Simulation summary

[r²SCAN] amorphous-phase In2O3, O atom (bonded to 4 In; 3.46 Å from the defect) at interstitial H (charge +1; as a hydroxyl; nearest metals In at 2.5 Å, In at 2.5 Å, In at 2.7 Å, In at 2.8 Å and In at 2.9 Å) (remark: such values missed their lab check; a learned potential made the glass): oxygen-17 quadrupolar coupling C_Q = -3.31 MHz, quadrupolar asymmetry parameter ηQ = 0.79
[HSE06 on r²SCAN geometries] a-InGaZnO4 (cooling rate 3 K/ps), O atom (bonded to 3 Ga; 2.97 Å from the defect) at an O vacancy holding one H (charge +1; as H on metal; the missing O was bonded to 1 In and 2 Ga; nearest metals Ga at 1.5 Å, Ga at 2.0 Å, In at 2.5 Å, In at 3.2 Å and Ga at 3.6 Å) (remark: such values missed their lab check; a learned potential made the glass; includes a lasting rearrangement of the glass): oxygen-17 quadrupolar coupling C_Q = 6.40 MHz
[r²SCAN] amorphous In-Ga-Zn oxide (In:Ga:Zn = 2:1:1), O atom (bonded to 2 In and 1 Ga; to 3 In and 1 Ga without the defect; 2.30 Å from the defect) at an O vacancy (charge 0; the missing O was bonded to 2 In and 1 Ga; nearest metals Ga at 1.6 Å, In at 1.9 Å, In at 2.6 Å, Zn at 2.7 Å and Zn at 2.9 Å) (remark: such values missed their lab check; a learned potential made the glass; the sign means little, as η is near 1): oxygen-17 quadrupolar coupling C_Q = 4.07 MHz, quadrupolar asymmetry parameter ηQ = 0.95
[r²SCAN] amorphous In-Zn-O with In:Zn = 1:1, O atom (bonded to 2 In and 2 Zn; 2.79 Å from the defect) at interstitial H (charge -1; as H on metal; nearest metals Zn at 1.6 Å, Zn at 1.8 Å, In at 2.6 Å, In at 2.8 Å and Zn at 3.2 Å) (remark: such values missed their lab check; a learned potential made the glass; usually not the lowest form at this charge; includes a lasting rearrangement of the glass): oxygen-17 quadrupolar coupling C_Q = 2.77 MHz, quadrupolar asymmetry parameter ηQ = 0.39
[LAK on r²SCAN geometries] amorphous In-Ga-O with In:Ga = 1:2, O atom (bonded to 2 In and 1 Ga at 1.86 to 2.11 Å), pristine, quenched model 1 (remark: such values missed their lab check; a learned potential made the glass): oxygen-17 quadrupolar coupling C_Q = 4.41 MHz
[r²SCAN] amorphous indium gallium zinc oxide with an atomic ratio of In:Ga:Zn = 3:1:2, O atom (neighbours Ga at 1.90 Å (which has 4 O), Zn at 1.98 Å (4 O), In at 2.13 Å (5 O); 1.72 Å from the defect) at an O vacancy (charge +2; the missing O was bonded to 3 In and 1 Ga; nearest metals Ga at 2.2 Å, In at 2.3 Å, In at 2.4 Å, In at 2.5 Å and Zn at 3.2 Å) (remark: such values missed their lab check; a learned potential made the glass): oxygen-17 quadrupolar coupling C_Q = 2.33 MHz, quadrupolar asymmetry parameter ηQ = 0.61
[r²SCAN] amorphous In-Ga-Zn oxide (In:Ga:Zn = 1:1:4), O atom (bonded to 4 Zn; 3.24 Å from the defect) at an O vacancy (charge 0; the missing O was bonded to 1 Ga and 2 Zn; nearest metals Ga at 1.5 Å, Zn at 1.7 Å, Zn at 1.7 Å, Zn at 3.4 Å and Zn at 3.4 Å) (remark: such values missed their lab check; a learned potential made the glass): oxygen-17 quadrupolar coupling C_Q = 1.44 MHz, quadrupolar asymmetry parameter ηQ = 0.36
[LAK on r²SCAN geometries] amorphous indium gallium zinc oxide with an atomic ratio of In:Ga:Zn = 1:1:2, O atom (bonded to 1 In, 1 Ga and 2 Zn; 3.67 Å from the defect) at an O vacancy holding two H (charge 0; as two H on metals; the missing O was bonded to 1 In and 3 Zn; nearest metals Zn at 1.8 Å, In at 2.1 Å, Zn at 2.1 Å, Zn at 2.6 Å and Zn at 3.5 Å) (remark: such values missed their lab check; a learned potential made the glass; the sign means little, as η is near 1): oxygen-17 quadrupolar coupling C_Q = -1.83 MHz
[r²SCAN] amorphous indium gallium zinc oxide with an atomic ratio of In:Ga:Zn = 2:2:1, O atom (bonded to 2 In and 2 Ga at 1.88 to 2.39 Å), pristine, quenched model 3 (remark: such values missed their lab check; a learned potential made the glass): oxygen-17 quadrupolar coupling C_Q = 2.60 MHz, quadrupolar asymmetry parameter ηQ = 0.68
[LAK on r²SCAN geometries] amorphous In-Zn-O with In:Zn = 5:1, O atom (bonded to 4 In; to 3 In without the defect; 2.70 Å from the defect) at an O vacancy (charge +2; the missing O was bonded to 4 In; nearest metals In at 2.1 Å, In at 2.2 Å, In at 2.4 Å, In at 2.8 Å and In at 3.6 Å) (remark: such values missed their lab check; a learned potential made the glass): oxygen-17 quadrupolar coupling C_Q = 3.85 MHz
[r²SCAN] amorphous indium gallium zinc oxide with an atomic ratio of In:Ga:Zn = 4:1:1, O atom (bonded to 4 In; 3.38 Å from the defect) at interstitial H (charge -1; as H on metal; nearest metals In at 1.8 Å, In at 1.9 Å, Zn at 3.1 Å, In at 3.3 Å and Ga at 3.3 Å) (remark: such values missed their lab check; a learned potential made the glass; usually not the lowest form at this charge; the sign means little, as η is near 1): oxygen-17 quadrupolar coupling C_Q = -2.34 MHz, quadrupolar asymmetry parameter ηQ = 0.93
[HSE06 on r²SCAN geometries] amorphous indium gallium zinc oxide with an atomic ratio of In:Ga:Zn = 2:1:2, O atom (neighbours In at 2.11 Å (which has 6 O), In at 2.11 Å (6 O), In at 2.14 Å (5 O); 3.44 Å from the defect) at interstitial H (charge -1; as H on metal; nearest metals In at 1.9 Å, In at 2.0 Å, Zn at 3.1 Å, Zn at 3.2 Å and In at 3.3 Å) (remark: such values missed their lab check; a learned potential made the glass; the structure isn't a minimum in HSE06; usually not the lowest form at this charge): oxygen-17 quadrupolar coupling C_Q = 4.99 MHz, quadrupolar asymmetry parameter ηQ = 0.16